Within LDA, Na₂SiTeO₆ (#146) is found to have a mean electronic relative permittivity of 3.163, a long-wavelength refractive index (mean over directions) of 1.779 and a birefringence (extraordinary less ordinary index) of -0.211.
Na2ScInCl6 (R3) (on the lattice of Na2ScInBr6) was studied in AK13, where its mean electronic relative permittivity equals 2.496, its long-wavelength refractive index (mean over directions) equals 1.580 and its birefringence (extraordinary less ordinary index) equals -0.027.
Within PBEsol, MgCd2ZnSe4 (Pm) (at 2 GPa) (remark: doubtful) is found to have a mean electronic relative permittivity of 6.624 and a long-wavelength refractive index (mean over directions) of 2.574.
Within r²SCAN+D3(BJ)-ATM, SrAs₂S₄ (#1) is found to have a mean electronic relative permittivity of 5.984 and a long-wavelength refractive index (mean over directions) of 2.446.
Zn4InGaO7 (P63/mmc) (-2.4% biaxial strain in the (11-20) plane) was studied in PBEsol (remark: doubtful), where its mean electronic relative permittivity equals 4.734 and its long-wavelength refractive index (mean over directions) equals 2.176.
TlGaCl₆ (thallium gallium chloride) (#148) was studied in r²SCAN+D3(BJ)-ATM, where its mean electronic relative permittivity equals 4.779 and its long-wavelength refractive index (mean over directions) equals 2.186.
Mg₂Bi₂S₄IBr (#8) was studied in PBEsol, where its mean electronic relative permittivity equals 7.999 and its long-wavelength refractive index (mean over directions) equals 2.828.
Cs₂CaICl₃ (#71) was studied in LDA, where its mean electronic relative permittivity equals 2.716 and its long-wavelength refractive index (mean over directions) equals 1.648.
NaCuSe (sodium copper selenide) (#63) (at 8 GPa) was studied in PBEsol, where its mean electronic relative permittivity equals 8.363 and its long-wavelength refractive index (mean over directions) equals 2.892.
Within PBEsol, La₂Al₂Se₃S (#6) (remark: doubtful) is found to have a mean electronic relative permittivity of 14.05 and a long-wavelength refractive index (mean over directions) of 3.749.
Within PBEsol, Cd₃AsBr₂Cl (#6) (remark: doubtful) is found to have a mean electronic relative permittivity of 5.199 and a long-wavelength refractive index (mean over directions) of 2.280.
Cu₂CdSiS₄ (#121) was studied in PBEsol (remark: doubtful), where its mean electronic relative permittivity equals 7.968 and its long-wavelength refractive index (mean over directions) equals 2.823.
cubic Hf3N4 (I-43d) (-3% uniaxial strain along [110]) was studied in PBEsol (remark: doubtful), where its mean electronic relative permittivity equals 11.76 and its long-wavelength refractive index (mean over directions) equals 3.429.
Rb2HOBr (P21/m) was studied in PBEsol, where its mean electronic relative permittivity equals 2.608 and its long-wavelength refractive index (mean over directions) equals 1.615.
Within r2SCAN, IrSbP (#14) (+1.5% biaxial strain in the (001) plane) (remark: doubtful) is found to have a mean electronic relative permittivity of 18.18 and a long-wavelength refractive index (mean over directions) of 4.263.
Within PBEsol, NaRhS₂ (sodium rhodium sulfide) (#164) (-1% uniaxial strain along [11-20]) (remark: doubtful) is found to have a mean electronic relative permittivity of 11.48 and a long-wavelength refractive index (mean over directions) of 3.388.
Within r²SCAN+D3(BJ)-ATM, SiGeO₄ (#30) is found to have a mean electronic relative permittivity of 3.669 and a long-wavelength refractive index (mean over directions) of 1.915.
KNaTeBr₂Cl₄ (#5) was studied in r2SCAN, where its mean electronic relative permittivity equals 3.059 and its long-wavelength refractive index (mean over directions) equals 1.749.
Within PBEsol, VBiO₅ (vanadium bismuth oxide) (#15) (+1.5% biaxial strain in the (001) plane) (remark: doubtful) is found to have a mean electronic relative permittivity of 5.101 and a long-wavelength refractive index (mean over directions) of 2.259.
Within AK13, Li₂Be₂PSb (#99) is found to have a mean electronic relative permittivity of 8.340 and a long-wavelength refractive index (mean over directions) of 2.888.
Within PBEsol, NbCoSi (niobium cobalt silicide) (#216) (+1.5% uniaxial strain along [111]) (remark: doubtful) is found to have a mean electronic relative permittivity of 22.63, a mean lattice thermal conductivity at 300 K of 36.27 W/(m K), a lattice thermal conductivity across the c axis at 300 K of 36.64 W/(m K), a lattice thermal conductivity along the c axis at 300 K of 35.54 W/(m K), a mean lattice thermal conductivity at 300 K with a single isotope of each element of 36.48 W/(m K) and a long-wavelength refractive index (mean over directions) of 4.757.
germanium disulfide (#33) (on the lattice of SiS2) was studied in r²SCAN+D3(BJ), where its mean electronic relative permittivity equals 5.866 and its long-wavelength refractive index (mean over directions) equals 2.422. Experimentally, unstrained GeS2 (amorphous) has a refractive index of 2.2 (at 589 nm).
Within LDA, barium aluminum niobate (#225) is found to have a mean electronic relative permittivity of 4.980, a long-wavelength refractive index (mean over directions) of 2.232 and a birefringence (extraordinary less ordinary index) of 0.000.
Ca₂Mg₂PAsI₂ (#10) was studied in PBEsol (remark: doubtful), where its mean electronic relative permittivity equals 7.188 and its long-wavelength refractive index (mean over directions) equals 2.681.